Compound  Symmetry  Functional  Remark  Bulk modulus [GPa]
Na$_3$BiS$_4$  I$\bar{4}$2m, #121  hybrid DFT (HSE06)  -  22
In3GaAsPSb2  Cm  DFT-PBEsol  -  53
BaSrAlNbO$_6$  F$\bar{4}$3m, #216  DFT (r2SCAN)  -  181
ScGa$_2$N$_3$  Imm2, #44  PET-OMAD-S (machine-learned potential)  -  164
Nb$_2$NiSi$_2$  Immm, #71  hybrid DFT (HSE06)  -  220
Ga$_2$GeTe  I$\bar{4}$2d, #122  DFT-PBEsol  -  52
B$_5$N$_4$P  I$\bar{4}$m2, #119  SevenNet-l3i5 (machine-learned potential)  doubtful: it relaxed to a cell whose proportions differ from the given one's by over 8%  361
Bi$_2$STeBr$_2$  P3m1, #156  DFT (LDA)  -  28
LaAuSi  I$\bar{4}$m2, #119  MACE-MPA-0 (machine-learned potential)  -  81
InAlO2  Pna21  DFT-PBEsol  -  32
La2Sc2Sn2N  I4/mmm  DFT-PBEsol  -  77
LaAlS2  Pmn21  DFT-PBEsol  -  68
BaCuSbSe$_3$  P2$_1$/m, #11  DFT-PBEsol  -  44
Hf$_3$VC$_4$  Pm$\bar{3}$m, #221  DFT-PBEsol  -  256
HgZn$_3$S$_2$Te$_2$  P3m1, #156  SevenNet-l3i5 (machine-learned potential)  -  46
CrTiSiC3  P3m1  DFT-PBEsol  -  189
CsRb2As  Fm-3m  PET-OMat-S (machine-learned potential)  -  12
In$_5$GaP$_4$Sb$_2$  C222, #21  MACE-MPA-0 (machine-learned potential)  -  56
NbGe$_2$  Fddd, #70  hybrid DFT (HSE06)  -  155
W$_2$RuPt$_3$Ni$_2$  Fmmm, #69  DFT-PBEsol  -  301
Au$_2$ZnSiTe$_4$  I$\bar{4}$, #82  DFT-PBEsol  -  58
Pt2Ge  I4/mmm  DFT-PBEsol  -  204
YLaIrZn  F$\bar{4}$3m, #216  hybrid DFT (HSE06)  -  87
MgZn$_2$Hg$_3$S$_5$Se  Cm, #8  PET-OMAD-S (machine-learned potential)  -  62
Cd$_2$InBiO$_6$  R3, #146  PBE0+SOC  -  152
SrMg$_2$H$_6$  P4/mmm, #123  DFT-PBEsol  -  43
Na$_2$YBiSe$_4$  P2/m, #10  MACE-MPA-0 (machine-learned potential)  -  36
Y$_3$PdAl$_5$  P$\bar{6}$2m, #189  PET-MAD-S 1.6 (machine-learned potential)  -  75
Ni$_2$Pt$_2$Al  C2/m, #12  hybrid DFT (HSE06)  -  199
WNi4  I4/mmm  MACE-MPA-0 (machine-learned potential)  -  210
Mg$_4$ZnCdO$_6$  C2/m, #12  DFT (LDA)  -  169
LaNiSiN  P4/nmm, #129  DFT (r2SCAN)  -  148